[SevenNet-0 (machine-learned potential)] Ag3SbO4 [C2/c]: ΔE_f = -0.60 eV per atom
[PBEsol] Cu₅Ir₂ [R3̄m, no. 166]: ΔE_f = 0.06 eV per atom
[r2SCAN+D4] Be₄CsSb₃ [P4/mmm, no. 123]: ΔE_f = -0.01 eV per atom
[rSCAN] Rh₄ZrHf₅ [P4/mmm, no. 123] (remark: doubtful: it includes the strain energy of another functional's geometry): ΔE_f = -0.74 eV per atom
[PBEsol] Ni₂Au₃Ca [P6/mmm, no. 191]: ΔE_f = -0.25 eV per atom
[SevenNet-l3i5 (machine-learned potential)] Zr₂BaSrO₆ [P4/mmm, no. 123]: ΔE_f = -3.21 eV per atom
[r²SCAN] Bi₂PS [R3̄m, no. 166]: ΔE_f = 0.00 eV per atom
[optB86b-vdW] CaO₄ [C2/c, no. 15] (remark: doubtful: it includes the strain energy of another functional's geometry): ΔE_f = -1.25 eV per atom
[r²SCAN] RbBaTeF [P4/nmm]: ΔE_f = -2.42 eV per atom
[MS0] IrTi₂Ge₂ [P4/mbm, no. 127] (remark: doubtful: it includes the strain energy of another functional's geometry): ΔE_f = -0.71 eV per atom
[optB86b-vdW] PtRh₅TaTi [Pmm2, no. 25] (remark: doubtful: it includes the strain energy of another functional's geometry): ΔE_f = -0.68 eV per atom
[RPA@r2SCAN] CuPt [Pm3̄m, no. 221]: ΔE_f = -0.10 eV per atom
[mBEEF] Co₂FeNb₃Ti₆ [Cmmm, no. 65] (remark: doubtful: it includes the strain energy of another functional's geometry): ΔE_f = -0.19 eV per atom
[r²SCAN] ZnCo₄Si₃ [R3, no. 146]: ΔE_f = -0.37 eV per atom
[MACE-MPA-0 (machine-learned potential)] Nb₄W [C2/m, no. 12]: ΔE_f = -0.01 eV per atom
[r²SCAN] AlHfN [P4/nmm, no. 129]: ΔE_f = -1.09 eV per atom
[RPA@r2SCAN] SnPtSSe3 [Cm]: ΔE_f = -0.47 eV per atom
[r2SCAN+D3(BJ)-ATM] C₇H₄F₂Se [P2₁/m, no. 11]: ΔE_f = -0.20 eV per atom
[SOGGA11] BiAu₂AgBa₄ [R3̄m, no. 166] (remark: doubtful: it includes the strain energy of another functional's geometry): ΔE_f = -0.57 eV per atom
[rSCAN] Ga₂HgMnSr [P4/mmm, no. 123] (remark: doubtful: it includes the strain energy of another functional's geometry): ΔE_f = -0.22 eV per atom
[rev-vdW-DF2] Ge2Se3 [Pnma]: ΔE_f = -0.17 eV per atom
[PBEsol] MgPb₄Se₃Te₂ [R3̄m, no. 166]: ΔE_f = -0.57 eV per atom
[PBEsol] Sn₃NiSr [I4mm, no. 107]: ΔE_f = -0.49 eV per atom
[SevenNet-l3i5 (machine-learned potential)] Al₄Co₃Fe [P4/mmm, no. 123]: ΔE_f = -0.59 eV per atom
[PET-OMat-S (machine-learned potential)] ZrHfSe2Te2 [P2/m] (remark: doubtful: it includes the strain energy of another functional's geometry): ΔE_f = -1.09 eV per atom
[r²SCAN] Ag₃Au₂Sc₂ [C2/m, no. 12]: ΔE_f = -0.45 eV per atom
[r2SCAN+D3(BJ)] HfTi2S2Se4 [P3m1]: ΔE_f = -1.48 eV per atom
[HSE06+D3(BJ)] PtTaSSe₃ [P3m1, no. 156]: ΔE_f = -0.71 eV per atom
[r²SCAN] B2 RuV: ΔE_f = -0.29 eV per atom
[PBEsol] SnNi₃Y₂Ge₄ [P4̄m2, no. 115]: ΔE_f = -0.61 eV per atom
[r²SCAN] NiFe₂B₂ [P4/mbm, no. 127] (remark: doubtful): ΔE_f = -0.23 eV per atom
[r²SCAN] La2NSF [C2/m]: ΔE_f = -2.79 eV per atom